Simulation summary

According to DFT (r2SCAN), the (110) surface of WRu2Ga in P4/mmm (6.3 Å film) has a density of electronic states g(E) within roughly 0.2 eV on either side of the Fermi level of 0.844 states/eV per atom. According to r²SCAN+D4, monoclinic N2S3Cl2 in P21 has a me* of 1.27 m₀. According to DFT (LDA), germanium-site gallium in monoclinic HfSnGe2O7 in C2 (Ga doping level: 25%) (remark: doubtful) has a total spin magnetic moment of the cell of 0.237 Bohr magnetons and a highest spin moment of any atom of 0.062 Bohr magnetons. According to DFT (PBEsol), the orthorhombic Ru2BaGe2 (010) surface in Fddd (d_slab = 10.5 Å) has an electron work function of 3.94 eV. At the hybrid DFT (HSE06) level, chlorine-site selenium (14-fold site) in trigonal YH6Cu3O6Cl3 in P-3m1 (sublattice concentration 1/6) (remark: not the ground state) shows a theoretical ε(lowest unoccupied) − ε(highest occupied) of 1.183 eV, a total spin magnetic moment of the cell of 6.998 Bohr magnetons and a highest spin moment of any atom of 0.753 Bohr magnetons. At the DFT (r2SCAN) level, Nb substituting for V in CaVO2 in C2/m (1 in 8) (remark: doubtful) shows a total spin magnetic moment of the cell of 0.000 Bohr magnetons. According to hybrid DFT (HSE06), the (110) surface of PtAg in P4/nmm (5.9 Å film) (remark: doubtful: it includes the strain energy of another functional's geometry) has a surface energy per unit area of 1.41 J m-2. At the SevenNet-l3i5 (machine-learned potential) level, a neutral oxygen monovacancy (site 2 of 4) in monoclinic ordered Mg0.125Zn0.875O in C2 (32-atom cell, chemical potentials of the pure elements) shows an E_form of 3.96 eV. At the MACE-MPA-0 (machine-learned potential) level, tetragonal ordered FeSi0.5Ge0.5 in P4/mmm shows an atomic volume of 10.9 Å3/atom. According to vdW-DF-C09, the (100) surface of MgAg8In2 in C2/m (14.3 Å film) (remark: doubtful: it includes the strain energy of another functional's geometry) has a surface energy per unit area of 1.21 J m-2. At the HSE06+D3 level, an atomically thin sheet of monoclinic Zn2CdSe3 in P21/m (1L) shows an IP of 6.64 eV. At the DFT (PBEsol) level, tetragonal Ga3NiRh2 in P4/mmm (remark: without LO-TO splitting) shows a highest-frequency Γ mode without LO–TO splitting of 237 cm⁻¹. At the DFT (r2SCAN) level, a neutral Fe vacancy in Mn4FeGe3 in P-31m (32-atom cell) shows an average displacement of first-nearest-neighbor atoms away from the defect site of -0.046 angstrom and a maximum host-atom displacement of 0.068 angstrom. According to DFT (r2SCAN), scandium-site titanium in rhombohedral ScNa2KBr6 in R3 (sublattice concentration 1/4) (remark: doubtful) has a theoretical largest spacing between adjacent energy levels near the Fermi level of 1.912 eV. According to DFT (r2SCAN), a neutral potassium monovacancy (site 2 of 2) in tetragonal SnCoK2O4 in I-4 (cell size N_atoms = 32) has a total spin magnetic moment of the cell of 13 Bohr magnetons and a highest spin moment of any atom of 2.735 Bohr magnetons. According to SCAN+rVV10, tetragonal Al5CoTa in P4/mmm has a density of electronic states g(E) within roughly 0.4 eV on either side of the Fermi level of 0.464 states/eV per atom. At the PET-OMat-S (machine-learned potential) level, tetragonal Al4Ni8Ti2ScZr in I4/mmm shows an E_f of -0.62 eV/atom. According to r²SCAN+rVV10, a neutral tellurium monovacancy (site 2 of 2) in tetragonal BiCu2LaO2Te2 in P4mm (cell size N_atoms = 32) has a theoretical ε(lowest unoccupied) − ε(highest occupied) of 0.176 eV. According to DFT (PBEsol), Si substituting for Ir in Nb3Ir in Pm-3n (25% Si) has a density of electronic states g(E) within roughly 0.4 eV on either side of the Fermi level of 0.855 states/eV per atom. According to SevenNet-l3i5 (machine-learned potential), the trigonal AlMoN2 (11-20) surface in P3m1 (d_slab = 7.5 Å) has a surface energy per unit area of 1.25 J m-2. At the hybrid DFT (HSE06) level, the tetragonal Ba2TeH2 (100) surface in I4/mmm (d_slab = 13.0 Å) shows a theoretical smallest valence-to-conduction band gap at the same k-point of 1.014 eV. At the DFT (PBEsol) level, Ge substituting for Bi in Ga2SbBi in P-4m2 (1 in 8) shows a substitutional energy of -0.03 eV. According to GAM, the triclinic Ba2Se3 (001) surface in P-1 (d_slab = 13.0 Å) has an IP of 4.37 eV. According to DFT (r2SCAN), LiCl2 in P-1 (remark: doubtful: it relaxed to a cell whose proportions differ from the given one's by over 8%) has an E_f of -1.39 eV/atom. According to DFT (PBEsol), a neutral nickel monovacancy (next to 4 N) in tetragonal NiRbC2N2Br in I4/mmm (28-atom cell, chemical potentials of the pure elements) (remark: doubtful) has an E_form of 3.13 eV. According to DFT (PBEsol), the monoclinic ordered In0.5Ga1.5NAs (010) surface in Cm (d_slab = 9.0 Å) has a surface energy per unit area of -0.06 J m-2. At the hybrid DFT (HSE06) level, the (001) surface of CdHgTe2 in Pnma (12.0 Å film) shows a theoretical smallest valence-to-conduction band gap at the same k-point of 1.501 eV. According to hybrid DFT (HSE06), a (110)-oriented film of ZnCoMn2 (≈8-Å-thick layer) (remark: doubtful) has an electron work function of 4.07 eV. At the DFT (LDA) level, germanium-site silicon in rhombohedral ordered Mg1.5Zn0.5GeO4 in R-3m (sublattice concentration 1/4) shows a theoretical largest spacing between adjacent energy levels near the Fermi level of 2.690 eV and a theoretical ε(lowest unoccupied) − ε(highest occupied) of 2.690 eV. At the hybrid DFT (HSE06) level, hexagonal PdLaP in P63/mmc (remark: doubtful) shows a density of electronic states g(E) within roughly 0.4 eV on either side of the Fermi level of 0.208 states/eV per atom. According to DFT (r2SCAN), a neutral bismuth-on-lithium antisite in monoclinic BiSn2LiSe4 in P2/m (32-atom cell, chemical potentials of the pure elements) has an E_form of 2.73 eV. At the DFT (LDA) level, the monoclinic Ag3PtMg2O6 (100) surface in C2/m (d_slab = 7.6 Å) shows a theoretical band gap of 0.00 eV.